DFT results

[HSE06-D3//r2SCAN+rVV10] SiHCl3 adsorbed on Si(100)-(2×1), with one OH and one H on each dimer, and every OH on the same side of the row, coverage 0.85 per nm², intact (remark: not checked against measurements; at best metastable, as a reacted form is lower in r2SCAN+rVV10): adsorption energy (negative if bound) = -0.53 eV
[rev-vdW-DF2//r2SCAN+rVV10] CF2 adsorbed on Si0.5Ge0.5(100)-(2×1), with one Cl on each dimer atom, coverage 0.82 per nm², intact (remark: not checked against measurements; one random arrangement of the alloy; at best metastable, as a reacted form is lower in r2SCAN+rVV10): adsorption energy (negative if bound) = -0.11 eV
[RPBE//rev-vdW-DF2] MoBr4 adsorbed on Mo(110) with an Br precoverage of 5.3 nm⁻², 1.12 nm² cell (remark: the same calculation in rev-vdW-DF2 missed its lab check on clean surfaces; it may split as it lands): adsorption energy E_ads (negative = bound) = -0.55 eV
[r2SCAN+rVV10] EtI adsorbed on Ru(0001), with a quarter layer of O in hcp hollows (2×2), coverage 0.99 per nm², intact (remark: not checked against measurements): adsorption energy (negative if bound) = -1.42 eV
[ωB97M-V//r2SCAN+rVV10] ZrCp(NMe2)3 adsorbed on dried amorphous SiO2, with strained, exposed Si and 1.4 free OH per nm², coverage 0.69 per nm², intact (remark: the same calculation in r2SCAN+rVV10 missed its lab check; partly dissociated, with a bond stretched by over 18%; one small patch, and a learned potential made the glass; the surface is metastable, as it has a lower form; at best metastable, as a reacted form is lower in r2SCAN+rVV10): adsorption energy (negative if bound) = -3.65 eV
[optB88-vdW//rev-vdW-DF2] CH3N(CH3)CH2C(CH3)O/Cu(111) (remark: the same calculation in rev-vdW-DF2 missed its lab check): adsorption energy E_ads (negative = bound) = -1.00 eV, formation energy ΔEf with respect to gaseous CH4, H2O, NH3 and H2 = 4.34 eV
[ωB97M-V//r2SCAN+rVV10] CH2F2 adsorbed on OH-terminated amorphous Al2O3 (7.2 OH nm⁻²), coverage 0.90 per nm², intact (remark: not checked against measurements; one small patch, and a learned potential made the glass; the surface is metastable, as it has a lower form): adsorption energy (negative if bound) = -0.58 eV
[RPBE//rev-vdW-DF2] atomic I adsorbed on N-terminated ε-TaN(10-11) (remark: the same calculation in rev-vdW-DF2 missed its lab check): adsorption energy E_ads (negative = bound) = -3.20 eV, formation energy (reference species: HI(g), H2(g)) = -2.17 eV
[ωB97M-V//r2SCAN+rVV10] AlCl3 adsorbate on hexagonal La2O3(0001) bearing 10.0 OH per nm² from hydroxylation, coverage 0.83 per nm², intact (remark: not checked against measurements; partly dissociated, with a bond stretched by over 18%; one of several forms of this termination; counts from the monomer, though the vapour can be largely dimers; the surface is metastable, as it has a lower form; a bond of the surface opens): adsorption energy (negative if bound) = -4.16 eV
[rev-vdW-DF2//r2SCAN+rVV10] H2O on the AlN(0001) surface with 3/4 ML NH2 and 1/4 ML NH3 on the top Al atoms, coverage 1.00 per nm², intact (remark: not checked against measurements; the slab has an unscreened polarization field): adsorption energy (negative if bound) = -0.31 eV
[RPBE-D3//r2SCAN+rVV10] Mo(NtBu)2(NMe2)2 adsorbed on bare Cu2O(111), coverage 0.81 per nm², intact (remark: not checked against measurements): adsorption energy (negative if bound) = -4.07 eV
[rev-vdW-DF2] atomic I adsorbed on Si-terminated PtSi(011) (axes b < a < c) precovered with 3.8 CH2CHCH2 per nm², 1.58 nm² cell (remark: this method missed its lab check on clean surfaces): adsorption energy E_ads (negative = bound) = -2.47 eV, coverage-induced change in adsorption energy from the clean surface (positive if weaker) = 0.25 eV
[RPBE-D3//r2SCAN+rVV10] Cl adatom on freestanding monolayer WS2, coverage 0.72 per nm² (remark: not checked against measurements): adsorption energy (negative if bound) = -0.84 eV, Ead referenced to 0.5 Cl2 = 0.46 eV
[RPBE-D3//r2SCAN+rVV10] InMe3 adsorbed on bare β-Si3N4(0001), coverage 0.67 per nm², intact (remark: not checked against measurements; partly dissociated, with a bond stretched by over 18%; the surface is metastable, as it has a lower form; at best metastable, as a reacted form is lower in r2SCAN+rVV10): adsorption energy (negative if bound) = -2.77 eV
[rev-vdW-DF2] AlCl2F on Al/Ir-terminated IrAl(110) (remark: this method missed its lab check): adsorption energy E_ads (negative = bound) = -2.21 eV, reaction energy to form it from solid aluminum and gaseous HCl, HF and H2 = -5.46 eV
[r2SCAN+rVV10//rev-vdW-DF2] AlH3/W(110) (remark: the same calculation in rev-vdW-DF2 missed its lab check): adsorption energy E_ads (negative = bound) = -3.96 eV, ΔEf vs. Al(s) and H2(g) = -2.41 eV